According to rev-vdW-DF2, N2H4 adsorbed on the (111) face of iridium with an existing adlayer of 1.9 acac/nm² (1.61 nm² cell, acac: acetylacetonate) has a shortest adsorbate-to-substrate N–Ir bond distance of 2.14 Å, a maximum N–H bond distance in the adsorbate of 1.04 Å and a N-N bond length of the adsorbed species of 1.45 Å.